Calculated properties

Mo substituting for Sn in rutile SnO2 (P42/mnm) (charge 0, spin 1, about C2h symmetry, nucleus: Mo with 6 O at 2.01 to 2.06 Å, part of the defect and with the most spin) was studied in r2SCAN on HSE06 geometries (remark: not checked against measurements), where its quadrupole coupling eQVzz/h of ⁹⁵Mo equals 8.44 MHz.
Within PBEsol on HSE06 geometries, Mo substituting for Al in wurtzite AlN (charge 0, spin 1/2, about Cs symmetry, nucleus: Mo with 5 N at 1.98 to 2.63 Å, part of the defect and with the most spin) (remark: not checked against measurements; the ground state is unsure) is found to have a quadrupole coupling eQVzz/h of ⁹⁵Mo of -3.96 MHz.
Within HSE, Mo on C's site in C (Fd-3m) (charge +1, spin 1/2, about C2v symmetry, nucleus: Mo with 12 C at 1.85 to 2.57 Å, part of the defect and with the most spin) (remark: not checked against measurements) is found to have a quadrupole coupling eQVzz/h of ⁹⁵Mo of -5.34 MHz and a field-gradient asymmetry η of 0.69.
Mo substituting for Ti in rutile (TiO2) (charge +1, spin 1/2, about Cs symmetry, nucleus: Mo with 6 O at 1.79 to 2.09 Å, part of the defect and with the most spin) was studied in HSE (remark: not checked against measurements; its structure isn't quite that of the measured centre), where its quadrupole coupling eQVzz/h of ⁹⁵Mo equals -5.74 MHz and its field-gradient asymmetry η equals 0.42.